At the hybrid DFT (HSE06) level, Br4 K1 Tl1 [Pnna] shows a computed VBM–CBM gap of 3.13 eV.

According to r²SCAN+U, β′-MoO3 has a Debye-averaged speed of sound of 3.29 km/s, a maximum speed of sound in any direction of 5.64 km/s, a minimum sound velocity over all directions of 2.41 km/s, an acoustic impedance Z (polycrystal) of 20.1 MRayl and a Cahill's glass limit of the phonon thermal conductivity at 300 K of 0.95 W m⁻¹ K⁻¹.

According to hybrid DFT (HSE06), La1 Li1 O4 Ti1 [P4/nmm] has a computed minimum direct energy gap of 4.16 eV, a density ρ of 5.01 g/cm^3 and a ΔE vs. competing phases of 25 meV/atom.

At the Eliashberg theory (on r²SCAN's linear response, with PBEsol's spin-orbit correction) level, TaZn2 [P63/mmc] shows a γ (r2SCAN, with SOC correction if any) of 2.81 mJ/(mol K²), a superconducting transition temperature from anisotropic Eliashberg theory in r2SCAN, including any correction for spin-orbit coupling of 0.0 K, an electron-phonon mass enhancement parameter λ of 0.20, an isotropic Eliashberg T_c (r2SCAN, SOC-corrected where applicable) of 0.0 K, a r2SCAN λ⟨ω²⟩ with spin-orbit correction where applied of 58 meV² and an ω_log of 16.1 meV.